Computed values

1. CsTc(PO4)2 (R-3): r2SCAN meta-GGA spontaneous magnetization 0.12 T, Fermi-level spin polarization 100 %
2. Sc5PSe5 (C2/m): r2SCAN meta-GGA compression modulus 77 GPa
3. KLiSO4 (P63): r2SCAN shifted to the HSE06 gap energy at which direct absorption first reaches 1 per micrometre 8.79 eV, theoretical E_onset − Eg 1.52 eV, energy at which direct absorption first reaches 10 per micrometre 9.49 eV, absorption coefficient at 589 nm from direct transitions 0.00 per μm, ideal solar cell efficiency η (thickness L = 0.5 μm, direct absorption) 0.0 %
4. VNi7 (P-6m2): r2SCAN meta-GGA logarithmic derivative of the magnetic moment with respect to volume 5.96, bulk modulus under hydrostatic loading 224 GPa
5. K2LiAlBi2 (Ibam): r2SCAN+rVV10 electron effective mass mn* (density of states) 0.89 m_e, effective DOS Nc (T = 300 K) 2.1e+19 cm^-3, energy distance from the lowest conduction band to the next 0.19 eV, hole effective mass 0.72 m_e, effective hole mass for density of states calculations 1.9 m_e, effective density of states for holes at T = 300 K 6.6e+19 cm^-3
6. Na2ThP2 (P-3m1): r2SCAN meta-GGA electron effective mass 0.79 m_e
7. PbMn7O12 (Im-3): r2SCAN+U Pb-6s N(EF) per eV per Pb atom 0.005, Pb-6p N(EF) per eV per Pb atom 0.002, Mn-3d N(EF) per eV per Mn atom 0.18, O-2p N(EF) per eV per O atom 0.087
8. Cs2KInAs2 (Ibam): r2SCAN+rVV10 energy spacing of the two uppermost valence bands 0.04 eV
9. K2RaMnV2O8 (P-3m1): HSE06 hybrid DFT theoretical smallest valence-to-conduction band separation at the same k-point 4.22 eV, bandgap calculated with spin–orbit coupling (SOC) 4.03 eV
10. Li2UNbO6 (P21/c): r2SCAN+U electron effective mass 1.50 m_e
11. Ca2Cu4SnSb3 (P-4m2): r2SCAN meta-GGA C_abs/V of a small sphere in water (400–700 nm) 12 μm²/μm³, C_abs/V of a small sphere in water (700–1350 nm) 8.1 μm²/μm³
12. CrPaCl6 (C2/m): r2SCAN+U+rVV10 shifted to the HSE06 gap refractive index along the b axis at 589 nm 1.78, real part of the refractive index at 589 nm with the electric field 54° off the a axis 1.85, index of refraction at 589 nm for light polarized 34° from the c-axis 1.92
13. La2Pt4AgAs3 (P-4m2): r2SCAN meta-GGA average Bader volume per La atom 21.3 Å^3, average Bader volume per Pt atom 21.8 Å^3, average Bader volume per Ag atom 17.5 Å^3, average Bader volume per As atom 17.7 Å^3
14. Cr4SiSe8 (F-43m): r2SCAN meta-GGA average Bader charge of Cr 1.23 e, average Bader charge of Si 1.99 e, average Bader charge of Se -0.86 e
15. LaNi12B6 (Cmc21): r2SCAN meta-GGA L* value 78, a* 1, CIELAB b* (+ yellow, − blue) 5, CIELAB chroma C* 6
16. MgRuZn6 (C2/m): r2SCAN meta-GGA avg. Im ε_inter for λ from 800 to 2500 nm 28
17. Y6Sb3As2Te (C2/m): r2SCAN+rVV10 imaginary part of the dielectric constant due to interband transitions at 3 eV 11, imaginary part of the dielectric constant due to interband transitions at 5 eV 10
18. BaZnOS (P3m1): r2SCAN meta-GGA energy spacing of the two uppermost valence bands 0.44 eV
19. HoB4 (P4/mbm): r2SCAN meta-GGA width of the photon-energy range with hyperbolic dispersion 0.00 eV, avg. Im ε_inter for λ from 800 to 2500 nm 29
20. Sr2PtGa4Ge3 (P-4m2): r2SCAN meta-GGA L* value 81, a* 1, CIELAB b* (+ yellow, − blue) 3, CIELAB chroma C* 3
21. Ca2IrAuN (P4/mmm): r2SCAN meta-GGA imaginary part of the dielectric constant due to interband transitions at 3 eV 8.6, imaginary part of the dielectric constant due to interband transitions at 5 eV 3.9
22. Y5Ag4Zn (P4/mmm): r2SCAN meta-GGA shear modulus G 31.8 GPa, E 82.9 GPa, transverse contraction ratio 0.30, mass per unit volume 6.63 g/cm³, bulk modulus under hydrostatic loading 70.8 GPa, universal anisotropy index A^U 0.17
23. Rb2AlTe3O12 (R-3m): r2SCAN meta-GGA electronic DOS at the Fermi energy 0.28 per eV per atom
24. K3SrCd2Cl9 (P-3m1): HSE06 hybrid DFT theoretical smallest valence-to-conduction band separation at the same k-point 4.63 eV, bandgap calculated with spin–orbit coupling (SOC) 4.61 eV